With RPBE ΔSCF on r2SCAN+rVV10 geometries, we obtain for a W atom (bonded to 5 Cl, and to 2 Si and 2 Ni of the surface) of intact adsorbed WCl5 on bare, unpassivated NiSi(010) (space group No. 62, Pnma setting, b shortest) (coverage 0.89 per nm²) (remark: not checked against measurements; the thin slab distorts; the surface is metastable, as it has a lower form; at best metastable, as a reacted form is lower; about the mean of a spin-split line; less sure for a transition metal in a compound) a W 4f7/2 BE shift from W with 6 bonded F neighbors in WF6 vapor (WF of the adsorbate-free surface added) of -8.66 eV.